Formula; Symmetry; Case; Functional; Remark; K_0 [GPa]
Ba3As2P; P-62m; -; PBEsol; -; 39
NaVO2; P2/c, no. 13; -; SevenNet-0 (machine-learned potential); -; 100
MoWPt4; C2/m, no. 12; -; EAM (force field); -; 202
MgHf2C; R3m, no. 160; -; r2SCAN; -; 104
ScGa3Al3Sb7; R3m, no. 160; -; PET-OMat-S+D3(BJ) (machine-learned potential); -; 50
SrMgS2O8; R-3; -; PBEsol; -; 61
V7Sn; I4/mmm, no. 139; -; PBEsol; -; 184
Mg2HgS2Te; Imm2; on the lattice of Cd2HgS2Te; PBEsol; -; 39
Cs2MgSnTe4; I-42m; -; PBEsol; -; 17
MgSc2Zr; P4/mmm; -; SevenNet-l3i5 (machine-learned potential); doubtful: it relaxed to a cell whose proportions differ from the given one's by over 8%; 44
PbSi6CGe6; R3m, no. 160; -; MACE-MPA-0 (machine-learned potential); -; 71
MnCo3; P-6m2, no. 187; -; rVV10; doubtful; 213
La4Ge2SSe; Cmmm; -; PBEsol; -; 69
CeLi2In; P4/mmm; -; PBEsol; -; 33
VC; P-6m2; -; MACE-MPA-0 (machine-learned potential); -; 305
Mo3Rh2Cu3; R32, no. 155; -; MACE-MPA-0 (machine-learned potential); -; 222